Formula  Space group  Method  Bulk modulus K [GPa]
RbK₃I₄Br₂Cl₂  P1, No. 1  PBEsol  11
AcScTeO6  P312  MACE-MPA-0+D3(BJ) (machine-learned potential)  124
Cu2HfBr6  R-3  SevenNet-0 (machine-learned potential)  7
Pt₂Zn₄AlSi  P6̄m2, No. 187  PBEsol  144